DFT results

* Cu2Ni(111) surface (Fm-3m), film 15.9 angstroms in thickness: DFT-PBE mean distance to the closest neighbouring atom 2.358 Å, film thickness measured between the outermost atomic centers 13.70 Å, shortest interatomic contact 2.287 Å
* CdS3Sn(11-20) surface (R-3), film 6.6 angstroms in thickness: DFT-PBE mean distance to the closest neighbouring atom 2.484 Å, film thickness measured between the outermost atomic centers 5.849 Å, shortest interatomic contact 2.436 Å